DFT results

Q: What does LAK on r2SCAN geometries give for an O atom (neighbours Zn at 2.08 Å (which has 4 O), In at 2.15 Å (6 O), In at 2.18 Å (6 O), In at 2.23 Å (6 O); 2.7 Å from the defect) at an O vacancy (charge +2; the missing O was bonded to 1 Ga and 3 Zn; nearest metals Zn at 2.4 Å, Zn at 2.5 Å, Zn at 2.6 Å, Ga at 2.7 Å and In at 3.1 Å) in a-InGaZnO (In:Ga:Zn = 3:2:1) (remark: such values missed their lab check; a learned potential made the glass)?
A: The ¹⁷O quadrupole coupling C_Q (eQV_zz/h) is -2.02 MHz and the quadrupole asymmetry parameter η is 0.19.

Task: estimate the HSE06 on r2SCAN geometries result for an O atom (bonded to 3 In and 1 Zn; 2.69 Å from the defect) at an O vacancy (charge 0; the missing O was bonded to 2 In and 2 Zn; nearest metals In at 1.7 Å, In at 2.0 Å, Zn at 2.1 Å, Zn at 2.5 Å and In at 3.6 Å) in a-InZnO (In:Zn = 1:1) (remark: such values missed their lab check; a learned potential made the glass).
Answer: ¹⁷O quadrupole coupling C_Q (eQV_zz/h) -1.72 MHz

Task: estimate the HSE06 on r2SCAN geometries result for an O atom (neighbours Zn at 1.90 Å (which has 4 O), Zn at 1.92 Å (4 O), Zn at 2.02 Å (5 O), Zn at 2.16 Å (5 O); 3.2 Å from the defect) at interstitial H (charge -1; as H on metal; nearest metals Zn at 1.7 Å, Ga at 1.7 Å, Ga at 3.2 Å, Ga at 3.3 Å and Ga at 3.4 Å) in a-GaZnO (Ga:Zn = 2:1) (remark: such values missed their lab check; a learned potential made the glass; usually not the lowest form at this charge; includes a lasting rearrangement of the glass).
Answer: ¹⁷O quadrupole coupling C_Q (eQV_zz/h) 2.47 MHz and quadrupole asymmetry parameter η 0.22

Task: estimate the r2SCAN with semicore states result for an O atom (bonded to 3 In and 1 Zn at 1.98 to 2.24 Å) in a-InGaZnO (In:Ga:Zn = 2:1:2) (undefected host, quenched structure no. 6) (remark: such values missed their lab check; a learned potential made the glass).
Answer: ¹⁷O quadrupole coupling C_Q (eQV_zz/h) 1.37 MHz

Q: What does DFT-r2SCAN give for an O atom (bonded to 2 In and 1 Zn; 3.06 Å from the defect) at an O vacancy with one H 2.5 Å away (charge -1; as H on metal; the missing O was bonded to 3 In and 1 Zn; the metals nearest to the vacant site are In at 1.6 Å, In at 1.8 Å, Zn at 2.7 Å, In at 2.7 Å and In at 3.3 Å) in a-InGaZnO (In:Ga:Zn = 5:1:3) (remark: such values missed their lab check; a learned potential made the glass; metals trap two of the electrons, and in HSE06 such forms are almost never as stable as charge +1)?
A: The ¹⁷O quadrupole coupling C_Q (eQV_zz/h) is 4.46 MHz and the quadrupole asymmetry parameter η is 0.40.

Q: What does LAK on r2SCAN geometries give for an O atom (bonded to 1 In and 3 Zn at 1.94 to 2.10 Å) in a-InZnO (In:Zn = 5:1) (undefected host, quenched structure no. 6) (remark: such values missed their lab check; a learned potential made the glass)?
A: The ¹⁷O quadrupole coupling C_Q (eQV_zz/h) is 1.40 MHz.

Task: estimate the LAK on r2SCAN geometries result for an O atom (bonded to 1 In, 1 Ga and 2 Zn; 3.62 Å from the defect) at an O vacancy (charge +2; the missing O was bonded to 2 In and 1 Zn; nearest metals Zn at 2.2 Å, In at 2.6 Å, In at 2.6 Å, Zn at 2.9 Å and In at 3.1 Å) in a-InGaZnO (In:Ga:Zn = 3:1:2) (remark: such values missed their lab check; a learned potential made the glass).
Answer: ¹⁷O quadrupole coupling C_Q (eQV_zz/h) 3.21 MHz

Task: estimate the DFT-r2SCAN result for an O atom (neighbours Ga at 1.80 Å (which has 4 O), Ga at 1.98 Å (5 O), In at 2.29 Å (6 O); 2.59 Å from the defect) at an O vacancy holding one H (charge +1; as H on metal; the missing O was bonded to 1 In and 3 Ga; nearest metals Ga at 1.9 Å, Ga at 1.9 Å, Ga at 2.4 Å, In at 2.7 Å and Ga at 3.2 Å) in a-InGaO (In:Ga = 1:2) (remark: such values missed their lab check; a learned potential made the glass).
Answer: ¹⁷O quadrupole coupling C_Q (eQV_zz/h) -3.94 MHz and quadrupole asymmetry parameter η 0.59

Q: What does DFT-r2SCAN give for an O atom (bonded to 3 Zn; 3.37 Å from the defect) at interstitial H (charge +1; as a hydroxyl; nearest metals Zn at 2.3 Å, Zn at 2.3 Å, Zn at 2.5 Å, Zn at 2.6 Å and Zn at 2.6 Å) in a-GaZnO (Ga:Zn = 1:5) (remark: such values missed their lab check; a learned potential made the glass)?
A: The ¹⁷O quadrupole coupling C_Q (eQV_zz/h) is 4.44 MHz and the quadrupole asymmetry parameter η is 0.40.

Task: estimate the HSE06 on r2SCAN geometries result for an O atom (bonded to 1 In and 2 Ga; 2.59 Å from the defect) at an O vacancy with one H 2.8 Å away (charge -1; as H on metal; the missing O was bonded to 2 In and 2 Ga; the metals nearest to the vacant site are In at 1.8 Å, Ga at 1.9 Å, In at 2.2 Å, Ga at 2.5 Å and Ga at 3.6 Å) in a-InGaO (In:Ga = 2:1) (remark: such values missed their lab check; a learned potential made the glass; metals trap two of the electrons, and in HSE06 such forms are almost never as stable as charge +1; includes a lasting rearrangement of the glass).
Answer: ¹⁷O quadrupole coupling C_Q (eQV_zz/h) 4.82 MHz

Q: What does LAK on r2SCAN geometries give for an O atom (bonded to 2 In and 2 Zn at 1.90 to 2.32 Å) in a-InZnO (In:Zn = 1:2) (undefected host, quenched structure no. 7) (remark: such values missed their lab check; a learned potential made the glass)?
A: The ¹⁷O quadrupole coupling C_Q (eQV_zz/h) is -3.24 MHz.

Q: What does LAK on r2SCAN geometries give for an O atom (bonded to 1 Ga and 2 Zn; 3.45 Å from the defect) at interstitial H (charge +1; as a hydroxyl; nearest metals Ga at 2.4 Å, Zn at 2.6 Å, Ga at 3.2 Å, Zn at 3.4 Å and Zn at 3.6 Å) in a-GaZnO (Ga:Zn = 1:1) (remark: such values missed their lab check; a learned potential made the glass; includes a lasting rearrangement of the glass)?
A: The ¹⁷O quadrupole coupling C_Q (eQV_zz/h) is 4.00 MHz.

Task: estimate the HSE06 on r2SCAN geometries result for an O atom (bonded to 3 In and 1 Ga; to 2 In, 1 Ga and 1 Zn without the defect; 3.73 Å from the defect) at interstitial H (charge -1; as a hydroxyl; nearest metals Ga at 2.5 Å, In at 2.6 Å, In at 2.7 Å, In at 3.0 Å and In at 3.2 Å) in a-InGaZnO (In:Ga:Zn = 2:3:1) (remark: such values missed their lab check; a learned potential made the glass; it may ionize in a larger cell; metals trap two of the electrons, and in HSE06 such forms are almost never as stable as charge +1).
Answer: ¹⁷O quadrupole coupling C_Q (eQV_zz/h) 3.14 MHz

Task: estimate the LAK on r2SCAN geometries result for an O atom (bonded to 1 In and 2 Ga at 1.86 to 2.18 Å) in a-InGaZnO (In:Ga:Zn = 1:4:1) (undefected host, quenched structure no. 8) (remark: such values missed their lab check; a learned potential made the glass; the sign means little, as η is near 1).
Answer: ¹⁷O quadrupole coupling C_Q (eQV_zz/h) 4.25 MHz

Task: estimate the DFT-r2SCAN result for an O atom (bonded to 4 In; 3.78 Å from the defect) at interstitial H (charge -1; as a hydroxyl; nearest metals In at 2.5 Å, In at 2.6 Å, In at 2.7 Å, In at 2.9 Å and In at 3.0 Å) in In2O3 with an amorphous structure (remark: such values missed their lab check; a learned potential made the glass; it may ionize in a larger cell; metals trap two of the electrons, and in HSE06 such forms are almost never as stable as charge +1).
Answer: ¹⁷O quadrupole coupling C_Q (eQV_zz/h) 2.32 MHz and quadrupole asymmetry parameter η 0.80

Q: What does LAK on r2SCAN geometries give for an O atom (bonded to 3 Ga; 2.93 Å from the defect) at an O vacancy holding two H (charge 0; as two H on metals; the missing O was bonded to 3 Ga; nearest metals Ga at 1.9 Å, Ga at 2.2 Å, Ga at 2.6 Å, Ga at 2.7 Å and Ga at 2.9 Å) in Ga2O3 with an amorphous structure (remark: such values missed their lab check; a learned potential made the glass)?
A: The ¹⁷O quadrupole coupling C_Q (eQV_zz/h) is 4.54 MHz.

Q: What does HSE06 on r2SCAN geometries give for an O atom (bonded to 2 In and 1 Zn; 3.50 Å from the defect) at an O vacancy holding one H (charge -1; as H on metal; the missing O was bonded to 3 In; nearest metals In at 1.8 Å, In at 2.1 Å, In at 2.7 Å, In at 3.5 Å and In at 3.6 Å) in a-InZnO (In:Zn = 2:1) (remark: such values missed their lab check; a learned potential made the glass; it may ionize in a larger cell; metals trap two of the electrons, and in HSE06 such forms are almost never as stable as charge +1)?
A: The ¹⁷O quadrupole coupling C_Q (eQV_zz/h) is 5.33 MHz.

Q: What does r2SCAN with semicore states give for an O atom (bonded to 1 In and 2 Ga at 1.82 to 2.23 Å) in a-InGaO (In:Ga = 1:5) (undefected host, quenched structure no. 5) (remark: such values missed their lab check; a learned potential made the glass)?
A: The ¹⁷O quadrupole coupling C_Q (eQV_zz/h) is 5.78 MHz.

Task: estimate the r2SCAN with semicore states result for an O atom (bonded to 1 Ga and 2 Zn at 1.84 to 1.96 Å) in a-InGaZnO (In:Ga:Zn = 1:2:1) (undefected host, quenched structure no. 8) (remark: such values missed their lab check; a learned potential made the glass).
Answer: ¹⁷O quadrupole coupling C_Q (eQV_zz/h) 4.72 MHz

Q: What does HSE06 on r2SCAN geometries give for an O atom (of a hydroxyl; neighbours In at 2.10 Å (which has 5 O), Zn at 2.24 Å (4 O), In at 2.28 Å (6 O); H at 0.975 Å; 0.97 Å from the defect) at interstitial H (charge -1; as a hydroxyl; nearest metals Ga at 2.5 Å, In at 2.6 Å, In at 2.7 Å, Zn at 2.8 Å and In at 2.8 Å) in amorphous In-Ga-Zn oxide (In:Ga:Zn = 3:1:1) (remark: such values missed their lab check; a learned potential made the glass; it may ionize in a larger cell; metals trap two of the electrons, and in HSE06 such forms are almost never as stable as charge +1)?
A: The ¹⁷O quadrupole coupling C_Q (eQV_zz/h) is -5.54 MHz and the quadrupole asymmetry parameter η is 0.15.

Task: estimate the LAK on r2SCAN geometries result for an O atom (bonded to 1 Ga and 3 Zn; 2.91 Å from the defect) at an O vacancy with one H 2.1 Å away (charge -1; as H on metal; the missing O was bonded to 2 Ga and 1 Zn; the metals nearest to the vacant site are Ga at 1.4 Å, Ga at 1.4 Å, Zn at 2.1 Å, In at 3.1 Å and Zn at 3.1 Å) in amorphous In-Ga-Zn oxide (In:Ga:Zn = 1:1:2) (remark: such values missed their lab check; a learned potential made the glass; metals trap two of the electrons, and in HSE06 such forms are almost never as stable as charge +1).
Answer: ¹⁷O quadrupole coupling C_Q (eQV_zz/h) 2.29 MHz

Task: estimate the LAK on r2SCAN geometries result for an O atom (bonded to 2 In and 2 Ga; 3.71 Å from the defect) at an O vacancy holding one H (charge -1; as H on metal; the missing O was bonded to 3 In and 1 Ga; nearest metals In at 1.6 Å, Ga at 1.7 Å, In at 2.4 Å, In at 2.4 Å and Ga at 3.6 Å) in a-InGaO (In:Ga = 1:1) (remark: such values missed their lab check; a learned potential made the glass; metals trap two of the electrons, and in HSE06 such forms are almost never as stable as charge +1).
Answer: ¹⁷O quadrupole coupling C_Q (eQV_zz/h) 3.22 MHz

Task: estimate the DFT-r2SCAN result for an O atom (bonded to 4 Zn; 3.38 Å from the defect) at an O vacancy (charge +2; the missing O was bonded to 4 Zn; nearest metals Zn at 2.4 Å, Zn at 2.5 Å, Zn at 2.7 Å, Zn at 2.8 Å and Zn at 3.2 Å) in a-GaZnO (Ga:Zn = 1:2) (remark: such values missed their lab check; a learned potential made the glass).
Answer: ¹⁷O quadrupole coupling C_Q (eQV_zz/h) -2.59 MHz and quadrupole asymmetry parameter η 0.45

Task: estimate the DFT-r2SCAN result for an O atom (bonded to 1 Ga and 2 Zn; 3.83 Å from the defect) at an O vacancy (charge 0; the missing O was bonded to 1 Ga and 3 Zn; nearest metals Zn at 1.5 Å, Ga at 2.2 Å, Zn at 2.4 Å, Zn at 2.6 Å and Ga at 3.1 Å) in a-InGaZnO (In:Ga:Zn = 1:3:6) (remark: such values missed their lab check; a learned potential made the glass; it may ionize in a larger cell; the sign means little, as η is near 1).
Answer: ¹⁷O quadrupole coupling C_Q (eQV_zz/h) -4.89 MHz and quadrupole asymmetry parameter η 0.94

Task: estimate the LAK on r2SCAN geometries result for an O atom (bonded to 4 In; 2.99 Å from the defect) at interstitial H (charge -1; as H on metal; nearest metals Zn at 1.8 Å, In at 1.9 Å, In at 2.9 Å, In at 3.3 Å and In at 3.4 Å) in a-InGaZnO (In:Ga:Zn = 10:1:1) (remark: such values missed their lab check; a learned potential made the glass; the structure isn't a minimum in HSE06; usually not the lowest form at this charge).
Answer: ¹⁷O quadrupole coupling C_Q (eQV_zz/h) -2.65 MHz

Q: What does LAK on r2SCAN geometries give for an O atom (bonded to 2 In and 1 Ga; 3.35 Å from the defect) at an O vacancy holding one H (charge +1; as H on metal; the missing O was bonded to 3 In; nearest metals In at 2.1 Å, In at 2.2 Å, In at 2.2 Å, In at 3.0 Å and In at 3.5 Å) in a-InGaZnO (In:Ga:Zn = 4:1:1) (remark: such values missed their lab check; a learned potential made the glass)?
A: The ¹⁷O quadrupole coupling C_Q (eQV_zz/h) is 5.43 MHz.

Q: What does r2SCAN with semicore states give for an O atom (bonded to 1 In, 1 Ga and 2 Zn at 1.89 to 2.26 Å) in a-InGaZnO (In:Ga:Zn = 1:3:2) (undefected host, quenched structure no. 8) (remark: such values missed their lab check; a learned potential made the glass)?
A: The ¹⁷O quadrupole coupling C_Q (eQV_zz/h) is 3.31 MHz.

Task: estimate the HSE06 on r2SCAN geometries result for an O atom (bonded to 3 Ga; 3.45 Å from the defect) at an O vacancy holding one H (charge -1; as H on metal; the missing O was bonded to 2 In and 1 Zn; nearest metals In at 1.5 Å, In at 1.8 Å, Zn at 2.1 Å, Ga at 3.3 Å and Zn at 3.5 Å) in low-density amorphous InGaZnO4 (5.24 g/cm³) (remark: such values missed their lab check; a learned potential made the glass; it may ionize in a larger cell; metals trap two of the electrons, and in HSE06 such forms are almost never as stable as charge +1; the sign means little, as η is near 1).
Answer: ¹⁷O quadrupole coupling C_Q (eQV_zz/h) 3.82 MHz

Q: What does LAK on r2SCAN geometries give for an O atom (bonded to 2 Ga and 1 Zn; 3.27 Å from the defect) at interstitial H (charge +1; as a hydroxyl; nearest metals Ga at 2.4 Å, Ga at 2.5 Å, Ga at 2.5 Å, Zn at 3.0 Å and Ga at 3.1 Å) in a-GaZnO (Ga:Zn = 5:1) (remark: such values missed their lab check; a learned potential made the glass)?
A: The ¹⁷O quadrupole coupling C_Q (eQV_zz/h) is -4.24 MHz.